DFT results

| formula | symmetry | functional | result |
|---|---|---|---|
| AlPtSc$_4$ | F$\bar{4}$3m, cubic | DFT (r2SCAN) | total DOS at the Fermi energy calculated with SOC 0.89 per eV per atom; cohesion energy calculated with SO coupling 4.83 eV atom⁻¹ |
| PtGaAl4 | I41/amd | DFT (r2SCAN) | total DOS at the Fermi energy calculated with SOC 0.21 per eV per atom |
| B$_2$Ir$_5$Mg$_2$Ru | P4/mbm, tetragonal | DFT (r2SCAN) | total DOS at the Fermi energy calculated with SOC 0.35 per eV per atom; cohesion energy calculated with SO coupling 5.74 eV atom⁻¹ |
| CaPd$_2$Sn$_3$ | C2/m, monoclinic | DFT (r2SCAN) | total DOS at the Fermi energy calculated with SOC 0.32 per eV per atom |
| Co$_8$Hf$_3$In | P3m1, trigonal | DFT (r2SCAN) | total DOS at the Fermi energy calculated with SOC 0.95 per eV per atom |
| Ga$_2$IrSc$_5$ | I4/mcm, tetragonal | DFT (r2SCAN) | total DOS at the Fermi energy calculated with SOC 0.60 per eV per atom |
| AcLiPt$_2$Si$_2$ | P$\bar{3}$m1, trigonal | DFT (r2SCAN) | total DOS at the Fermi energy calculated with SOC 0.35 per eV per atom |
| AsO$_2$Pu$_2$ | P$\bar{3}$m1, trigonal | DFT (r2SCAN) | total DOS at the Fermi energy calculated with SOC 1.17 per eV per atom |
| Au$_2$SbTe$_2$ | P$\bar{3}$m1, trigonal | r2SCAN+rVV10 | total DOS at the Fermi energy calculated with SOC 0.55 per eV per atom |
| TiBi4 | Ibam | r2SCAN+rVV10 | total DOS at the Fermi energy calculated with SOC 0.49 per eV per atom |
| Mo$_3$S$_6$Se$_2$Ta | Pmm2, orthorhombic | r2SCAN+rVV10 | total DOS at the Fermi energy calculated with SOC 0.22 per eV per atom |
| BrCl$_2$I$_2$Rb$_6$ | C2/m, monoclinic | r2SCAN+rVV10 | total DOS at the Fermi energy calculated with SOC 0.05 per eV per atom |
| Ag$_2$AuCu$_2$Zn$_2$ | C2/m, monoclinic | DFT (r2SCAN) | total DOS at the Fermi energy calculated with SOC 0.24 per eV per atom |
| F$_{12}$Rb$_6$Th | R$\bar{3}$, rhombohedral | DFT (r2SCAN) | total DOS at the Fermi energy calculated with SOC 0.78 per eV per atom |
| Sc5HfZn6 | Cmmm | DFT (r2SCAN) | total DOS at the Fermi energy calculated with SOC 0.71 per eV per atom; cohesion energy calculated with SO coupling 3.28 eV atom⁻¹ |
| Rh$_4$Sb$_3$Sr$_2$Y | P$\bar{4}$m2, tetragonal | DFT (r2SCAN) | total DOS at the Fermi energy calculated with SOC 0.48 per eV per atom |